Simulation summary

Calculations on MgZrIn [P4/nmm] with DFT-HSE06 yield a calculated electronic band gap of 0.0 eV.

With SCAN, we obtain for RbKNaSb [P-3m1] a formation enthalpy of -0.5 eV atom⁻¹.

With r²SCAN+rVV10, we obtain for C$_{18}$H$_{22}$Al$_{2}$O$_{4}$Se$_{2}$ [P-1] (at 4 GPa) a calculated E$_{g}$^dir of 3.672 eV.

Calculations on Al2 Pt1 Ru1 [P4/mmm] with vdW-DF2 yield a calculated electronic band gap of 0.0 eV.

Calculations on Br1 Ca3 Cl2 Sb1 [P4/mmm] with DFT-PBEsol yield an electron effective mass m* of 0.38 m_e.

With r²SCAN+D3(BJ)-ATM, we obtain for C$_{7}$H$_{6}$ClN$_{3}$O$_{4}$S$_{2}$ [P1] (biaxial ε$_{∥}$ = +1%, (001) plane) a calculated electronic band gap of 3.7 eV.

Calculations on Ca1 Cs2 S4 Zn2 [C2/m] (ε = +2% along [010], all other strain components zero) with SevenNet-l3i5 (machine-learned potential) yield a strain energy of 1.784 meV per atom and a uniaxial stress (tension positive) of 1.010 GPa.

With DFT-PBEsol, we obtain for lithium metaplumbate [Cmc2$_{1}$] (with the lattice vectors of Li$_{2}$GeO$_{3}$) (remark: doubtful) a static k value of 12.

Calculations on K2ZrTiO6 [Cm] (-0.8% uniaxial strain along [100]) with DFT-HSE06 yield a unit cell dimension a of 10.56 Å, a lattice parameter b of 4.099 Å, a unit-cell edge length c of 7.044 Å, a mass density of 3.902 g/cm3, a mean distance to the closest neighbouring atom of 1.963 Å and a shortest O–X distance (X in the first shell) of 1.439 Å.

Calculations on Cu1 Fe1 Si1 [Cmcm] with DFT-HSE06 yield a magnetic moment of 0.0 Bohr magnetons per atom.

Calculations on Cu2 Ge1 Se1 Te3 Zn1 [P1] (P1 atomic arrangement with 42% mixed pairs) with BEEF-vdW (remark: doubtful: it includes the strain energy of another functional's geometry) yield a relative energy vs. the Cm ordering with 50% heteroatomic pairs of 1.479 meV per atom.

With r²SCAN+D3(BJ), we obtain for Br2 I1 V1 [Ama2] (magnetic configuration: parallel) a magnetic moment of 0.5 Bohr magnetons per atom.